First-principles data

When a 2D slab of ordered MoS1.5Te0.25Se0.25 (+3% biaxial strain in its plane) is calculated with PBE (remark: doubtful), the electron affinity (EA) is 4.72 eV.
We ran PBE on a sheet of Bi2S3 and found that its electron affinity (EA) is 5.37 eV.
When a 2D slab of ordered InSe0.75S0.25 (+0.8% biaxial strain in its plane) is calculated with PBE (remark: doubtful), the electron affinity (EA) is 4.62 eV.
We ran HSE03 on a sheet of SnSb2Te4 and found that its electron affinity (EA) is 4.18 eV.
We ran PBEsol on a 2D slab of In3Al2GaSe4Te2 and found that its electron affinity (EA) is 4.04 eV.
We ran HSE06 on a 2D slab of MoSeTe (+0.5% biaxial strain in its plane) (remark: doubtful) and found that its electron affinity (EA) is 4.19 eV.
We ran PBEsol on a 2D slab of ordered In0.5Ga0.5S (+0.5% biaxial strain in its plane) (remark: doubtful) and found that its electron affinity (EA) is 4.56 eV.
We ran PBEsol on a 2D slab of SrBiSe2F (on the lattice of SrBiS2F) and found that its electron affinity (EA) is 4.25 eV.
We ran HSE06 on a sheet of MoSSe (+2% biaxial strain in its plane) (remark: doubtful) and found that its electron affinity (EA) is 4.71 eV.
When a sheet of SnGeS2 is calculated with HSEsol (remark: doubtful), the electron affinity (EA) is 3.58 eV.
We ran PBEsol on a sheet of BiSbSe2Te and found that its electron affinity (EA) is 4.77 eV.
We ran PW91 on a 2D slab of ordered In0.5Ga0.5Te and found that its electron affinity (EA) is 4.08 eV.